First-principles data

InSc₇ in Fm3̄m, No. 225 by r²SCAN → a-axis length 9.185 Å
InS in Pnnm, No. 58, antimony-for-indium substitution, 1 in 16 by r²SCAN → a-axis length 4.469 Å, lattice parameter b 11.05 Å, lattice constant c 3.967 Å, average bond length at the dopant site (4 nearest neighbors) 2.677 Å, change in average atomic volume -1.366 %